First-principles data

RPBE//rev-vdW-DF2 gives CH on CHC/Rh(111) at a precoverage of 4.0 CHC/nm² (simulation cell of 1.01 nm² in the surface plane) (remark: the same calculation in rev-vdW-DF2 missed its lab check on clean surfaces; the surface itself rearranges) a formation energy referenced to gas-phase CH4 and H2 of 1.00 eV and a change in adsorbate binding energy from the clean surface (positive = weakened, negative = strengthened) of -0.02 eV.
RPBE//rev-vdW-DF2 predicts that Co(CH3NC(CH3)NCH2) adsorbed on Co/Si-terminated CoSi2(110) (remark: the same calculation in rev-vdW-DF2 missed its lab check) has a formation energy relative to Co(s), CH4(g), NH3(g) and H2(g) of 4.30 eV.
optB88-vdW//rev-vdW-DF2 predicts that CH2C(C)OH adsorbed on the Ir(211) surface (remark: the same calculation in rev-vdW-DF2 missed its lab check) has an energy of formation from CH4(g), H2O(g) and H2(g) of 2.65 eV.
optB88-vdW//rev-vdW-DF2 gives Ni(acac) adsorbed on Ni/Si-terminated NiSi(010) (axes b < a < c) (acac: acetylacetonate) (remark: the same calculation in rev-vdW-DF2 missed its lab check) a formation energy relative to Ni(s), CH4(g), H2O(g) and H2(g) of 3.34 eV.
optB88-vdW//rev-vdW-DF2 predicts that Al(CH3CH(CH2)CH3)(CH3) fragment on the aluminum-terminated Al3Ti(110) surface (remark: the same calculation in rev-vdW-DF2 missed its lab check; some starts fell apart, so it may be short-lived) has an E_form (ref. Al(s), CH4(g), H2(g)) of 2.10 eV.
optB88-vdW//rev-vdW-DF2 gives Mo(PF3)3 adsorbed on Mo(110) (remark: the same calculation in rev-vdW-DF2 missed its lab check) a formation energy relative to Mo(s), HF(g), PH3(g) and H2(g) of -7.90 eV.
r²SCAN+rVV10//rev-vdW-DF2 gives Ti(N(CH3)2)2(NH2) adsorbed on N/Ti-terminated TiN(100) (remark: the same calculation in rev-vdW-DF2 missed its lab check) a formation energy relative to Ti(s), CH4(g), NH3(g) and H2(g) of 0.47 eV.
rev-vdW-DF2 predicts that CH3C(CH)C(CH2)CH2 adsorbed on Al-terminated RuAl(100) (remark: this method missed its lab check) has a formation energy referenced to gas-phase CH4 and H2 of 5.07 eV.